monoclinic Re8U3Th (Cm), (001) slab by RPBE => adsorption energy of H by RPBE -0.79 eV
orthorhombic Zn2La (Imma), (011) slab by RPBE => adsorption energy of H by RPBE -0.48 eV